{"compound": "Sc2NiZn16", "space_group": "R3m, rhombohedral", "method": "DFT-r2SCAN", "density [g/cc]": 7.11, "E_hull (compound itself excluded from the hull) [meV/atom]": 22, "atomization energy per atom [eV/atom]": 2.11, "total density of states (TDOS) at E_F [per eV per atom]": 0.37}
{"compound": "W3Ge2", "space_group": "P4/mmm, tetragonal", "method": "DFT-r2SCAN", "V/N [Å³/atom]": 15.3}